Calculated properties

Sr₇Cu₈PdO₁₆ in C2/m, no. 12
functional: r²SCAN+U
bulk modulus B: 124 GPa

Sn₅Te₆ in C2/m, no. 12
functional: r²SCAN+rVV10
formation energy: -0.2 eV atom⁻¹

hexagonal Laves phase MgIr₂, (101̄0) face
functional: r2SCAN
surface formation energy: 2.0 J/m2

InNbO₃ in I4₁md, no. 109, no spin
functional: HSE06
calculated smallest direct gap: 0.98 eV
theoretical density: 5.68 g cm⁻³

ordered Zr₀.₇₅Ti₀.₂₅Mn₂ in P3m1, no. 156
functional: r2SCAN
net magnetization: 0.0 μ_B/atom

ZnRu15C64O64 in C2/m
functional: r²SCAN+rVV10
net magnetization: 0.0 μ_B/atom

BaGaF₅ in P2₁2₁2₁, no. 19
functional: r²SCAN+U ΔSCF, scaled to measurement
estimated energy of the first Ce³⁺ 4f–5d absorption band: 4.93 eV

Sr3Sb2Te2S4 in R-3m
functional: r2SCAN
formation energy: -1.4 eV atom⁻¹

Cu₂SiTe₃ in Cc, no. 9
functional: r²SCAN+rVV10
formation energy: -0.1 eV atom⁻¹

Cu₂HgSiTe₂Se₂ in P1, no. 1
functional: r2SCAN
theoretical density: 6.31 g cm⁻³
energy relative to the most stable decomposition products: 54 meV per atom
atomization energy per atom: 3.04 eV atom⁻¹

Ca₃Mg₄Ga₄ in Immm, no. 71
functional: r2SCAN
formation energy: -0.4 eV atom⁻¹

KN₃O₄ in P2₁/c, no. 14
functional: r2SCAN
net magnetization: 0.0 μ_B/atom